Computed values

Crystal & Space group & Case & Method & Remark & Result \\
\hline
ZnSiO3 & Ibam & As substituting for Zn, 1 in 8 & PBEsol & - & calculated widest gap near the Fermi level 2.770 eV; calculated gap between filled and empty levels 0.796 eV \\
tetragonal ZrTaCoSi2 & I-4m2, No. 119 & substitutional platinum impurity at the cobalt site, 1-in-5 replacement & r2SCAN & - & density of states within about 0.4 eV of the Fermi level 0.592 states/eV per atom; spin polarisation near the Fermi level 0.75 %; net spin moment of the cell 8.894 μB; largest spin moment on one atom 1.566 μB \\
monoclinic ordered Sc2As0.5Sb0.5Bi & P2/m, No. 10 & substitutional tellurium impurity at the antimony site, 1-in-4 replacement & r2SCAN+SOC & - & density of states within about 0.4 eV of the Fermi level 0.260 states/eV per atom \\
trigonal WMo2VS8 & P3m1, No. 156 & - & OFR2 & - & density of states within about 0.4 eV of the Fermi level 0.120 states/eV per atom; spin polarisation near the Fermi level -44.97 %; largest spin moment on one atom 0.941 μB \\
orthorhombic ordered Sn0.375Ge0.375Si0.25 & Pmm2, No. 25 & substitutional arsenic impurity at the silicon site (next to 2 Ge and 2 Sn), 1-in-8 replacement & r2SCAN+rVV10 & doubtful & substitution energy 0.07 eV \\
LaSc2Ga4 & Immm & (100) surface, 8.1 Å film & vdW-DF-C09 & - & work function 3.41 eV \\
(100) monoclinic ordered Cs0.2K0.8H surface & C2/m, No. 12 & 11.7 Å thick & PET-OMAD-S+D3(BJ) (machine-learned potential) & - & surface energy 0.46 J/m² \\
Y2Pd2In & P4/mbm & (100) surface, 7.7 Å film & MS-B86bl & doubtful: it includes the strain energy of another functional's geometry & surface energy 1.33 J/m² \\
tetragonal CsNa2TaS4 & I-42m, No. 121 & - & PBEsol & - & elastic constant C33 28.26 GPa; elastic constant C44 6.08 GPa; Poisson's ratio (Hill average) 0.333; longitudinal speed of sound in a polycrystal 3.071 km/s; transverse speed of sound in a polycrystal 1.537 km/s; elastic Debye temperature 167.5 K \\
hexagonal W2MoSe2Te4 & P-6m2, No. 187 & substitutional iron impurity at the molybdenum site, 1-in-4 replacement & r2SCAN+rVV10 & - & lattice constant a 3.471 Å; lattice constant c 21.38 Å; mean distance from the doped site to its 6 nearest neighbours 2.543 Å; change in volume per atom 0.432 % \\
(10-10) trigonal MnFe surface & P-3m1, No. 164 & 4.2 Å thick & MACE-MPA-0 (machine-learned potential) & - & surface energy 2.64 J/m² \\
(010) orthorhombic ordered Sn0.75Ge0.25O2 surface & Immm, No. 71 & 9.9 Å thick & PBEsol & - & calculated smallest direct gap 0.468 eV \\
orthorhombic ordered In0.75Al0.25N & Pmn2_1, No. 31 & - & DD-RSH-CAM & - & calculated widest gap near the Fermi level 1.508 eV; calculated gap between filled and empty levels 1.508 eV \\
monoclinic ordered HfTa1.5Nb1.5C4 & C2/m, No. 12 & substitutional nitrogen impurity at the carbon site (next to 1 Hf, 2 Nb and 3 Ta), 6.25% N substitution & GAM & - & density of states within about 0.4 eV of the Fermi level 0.311 states/eV per atom \\
tetragonal LaVO4 & I41/amd & K substituting for La, 1 in 6 & HSE06 & doubtful & net spin moment of the cell 2 μB; largest spin moment on one atom 0.481 μB \\
cubic perovskite BaNbO3 & - & substitutional zinc impurity at the niobium site, 1-in-8 replacement & r2SCAN & - & lattice constant a 4.099 Å; mean distance from the doped site to its 6 nearest neighbours 2.132 Å; change in volume per atom -0.102 % \\